Simulation summary

Within r2SCAN on HSE06 geometries, a Ti dopant on a Si site complexed with a Si-site vacancy in 4H-silicon carbide (4H polytype, charge -3, spin 1/2, on the hexagonal site of Si and the quasi-cubic site of Si, about C1 symmetry, nucleus: C with 4 Si at 1.88 to 1.91 Å, 2.92 Å from the atom with the most spin) (remark: in a test radical the isotropic part was over 25% off the all-electron value) is found to have a ¹³C Fermi contact term a of 19.6 MHz and a dipolar ¹³C hyperfine coupling constant T (A∥ = a_iso + 2T) of 3.74 MHz.